DFT results

## CaBiUO2 (calcium bismuth uranium oxide) (space group I4mm)
r2SCAN meta-GGA results
unsigned quadrupole coupling constant (QCC) of Bi: 791 MHz
highest zero-field quadrupole resonance frequency of the Bi nuclei: 132 MHz
electric field gradient Vzz at O: -1.31 ×10²¹ V/m²
ηQ(O): 0.38
unsigned quadrupole coupling constant (QCC) of O: 0.810 MHz
highest zero-field quadrupole resonance frequency of the O nuclei: 0.237 MHz

## InAlTe3 (indium aluminum telluride) (space group P21/c)
r²SCAN+rVV10 results
energy above the ground-state hull: 33 meV atom⁻¹
cohesive energy of the solid: 3.22 eV/atom
mass per unit volume: 5.14 g cm⁻³
SOC-corrected formation energy: -0.433 eV/atom